First-principles data

r2SCAN run on rhombohedral Y3Zn2N4 (space group R-3m) finished: incompressibility = 159 GPa
strained cells' levels (r²SCAN, without spin-orbit coupling) run on TlCuHfS3 (space group Cmcm), temperature: 900, bands: hse06, carriers: holes, doping: 19 finished: DP constant for holes = 2.2 eV
r²SCAN+rVV10 run on NaLiPbSnBi6 (space group P3m1) finished: density = 8.22 g/cm^3, signed distance to the hull of all other phases (positive above) = 42 meV per atom, cohesive energy E_c = 2.58 eV/atom, DOS(E_F) = 0.18 per eV per atom
r²SCAN+rVV10 run on tetragonal CsKNaAlH2F4 (space group I-4m2) finished: modulus of rigidity (G) = 24 GPa, Young's modulus E = 62 GPa
HSE06+D3 run on BSF (space group Pnnm) finished: calculated bandgap = 5.16 eV
r²SCAN+rVV10 run on rhombohedral Sb2Se2S (space group R-3m) finished: incompressibility = 36 GPa
r2SCAN run on spinel calcium indium sulfide (311) finished: surface energy per unit area = 0.51 J m⁻²
r2SCAN run on CsK7Br2 (space group R-3m) finished: electrical resistivity of a square nanowire 8 nm wide at 300 K (r2SCAN) = 24.7 micro-ohm cm